DFT results

We ran ωB97X-D3(BJ) on the product complex of the gas-phase protolysis Pt(NH2)3F3 + NH3 → Pt(NH2)4F2 + HF (singlet) (remark: spin-contaminated) and found that its distance between the Pt and F atoms whose bond is broken in the reaction is 3.55 angstrom, its MBO of the Pt–F bond that breaks in the reaction is 0.03, its distance between the H and N atoms whose bond is broken in the reaction is 2.64 angstrom, its MBO of the H–N bond that breaks in the reaction is 0.00, its Pt–N distance (bond formed in the reaction) is 1.91 angstrom and its Pt–N Mayer BO (bond made in the reaction) is 1.03. When the transition state for conversion of PtHF5 and H2 into PtH2F4 and HF by homogeneous vapor-phase protonolysis (elementary step 2/2, S = 1 spin surface) is calculated with ωB97X-D3(BJ), the distance between the Pt and F atoms whose bond is broken in the reaction is 2.91 angstrom, the MBO of the Pt–F bond that breaks in the reaction is 0.10, the length of the hydrogen–hydrogen bond that breaks during the reaction is 3.13 angstrom, the Mayer index for the H–H bond that undergoes scission is 0.00, the Pt–H distance (bond formed in the reaction) is 2.60 angstrom and the Pt–H Mayer BO (bond made in the reaction) is 0.13. When the transition state for conversion of Pt(NH2)2F4 and NH3 into Pt(NH2)3F3 and HF by homogeneous vapor-phase protonolysis (on the singlet potential energy surface) is calculated with ωB97X-D3(BJ), the bond-breaking Pt···F distance is 2.33 angstrom, the Mayer bond order of the scissile platinum–fluorine bond is 0.33, the bond-breaking H···N distance is 1.15 angstrom, the Mayer bond order of the scissile hydrogen–nitrogen bond is 0.66, the length of the forming Pt–N bond is 2.02 angstrom and the Mayer bond order of the incipient Pt···N bond is 0.78. When the bimolecular gas-phase exchange PtH2F4 + BH3 → PtH3F3 + BH2F is calculated with ωB97X-D3(BJ), the reacting Pt-F bond length in reactant 1 is 2.10 angstrom, the Pt–F Mayer bond order in the first reactant (reacting bond) is 0.38, the Hirshfeld stockholder charge of the first reactant's platinum atom is 0.69 e, the length of the reacting B–H bond in the second reactant is 1.20 angstrom, the MBO(B–H) for the reacting bond in the second reactant is 0.98 and the q(B) (Hirshfeld, second reactant) is 0.18 e.